Calculations on InSiS3 in P-31m with Boltzmann equation in r2SCAN+rVV10 yield a relative coherence contribution to the lattice thermal conductivity at 300 K (BTE, r2SCAN) of 2.67 %, a lattice thermal conductivity anisotropy κ_max/κ_min at 300 K (dispersion-corrected r2SCAN) of 3.24, a lowest directional κ_L at 300 K (r2SCAN, phonon BTE) of 2.13 W/mK, a mean phonon Γ/ω (r2SCAN+vdW, 300 K) of 1.9 % and a r2SCAN BTE lattice thermal conductivity at 300 K, averaged over x, y and z of 5.30 W/mK.
With r2SCAN's bands fitted to HSE06's (with spin-orbit coupling), we obtain for chalcopyrite ZnSnAs2 in I-42d a band gap used in the calculation (HSE06 with spin-orbit coupling) of 0.86 eV.
Calculations on IrMn3Zr2 in P6_3/mmc with r²SCAN yield a net spin moment of 0.0 μB per atom.
Calculations on Ca3ZnAl in Cmcm with r2SCAN, from the optical spectrum yield a Drude plasma frequency of 2.97 eV.
With perturbation theory (r2SCAN), we obtain for cubic ScN an ε_∞ used in AMSET of 10.2.
Calculations on the (001) surface of BiGaO3 in Pcca with r²SCAN yield an E_surf of 0.7 J m⁻².
With r2SCAN+rVV10, we obtain for KZnAs in P-6m2 a bulk modulus B_0 of 38 GPa.
With HSEsol, we obtain for BaYAgSe3 in Cmcm a computed minimum vertical gap between the valence and conduction bands of 2.28 eV, a computed E_g (with SOC) of 1.84 eV, a ρ of 6.05 g cm⁻³ and an energy relative to competing phases of -29 meV atom⁻¹.
Calculations on Y4CdGa3 in Imm2 with r²SCAN yield a ρ of 5.70 g cm⁻³, an energy relative to competing phases of 35 meV atom⁻¹, a cohesive energy per atom of 3.90 eV atom⁻¹ and an electronic density of states at the Fermi level N(E_F) of 0.56 per eV per atom.
With r²SCAN, we obtain for the (0001) facet of V3Ta2Si in P6_3/mmc an E_surf of 2.9 J m⁻².
With HSE06, we obtain for CuYBaSe3 in Cmcm a computed minimum vertical gap between the valence and conduction bands of 2.09 eV.
With r2SCAN+rVV10, we obtain for the (102) surface of Ga4GeSb2Se in I-42m an ionization potential of 4.9 eV.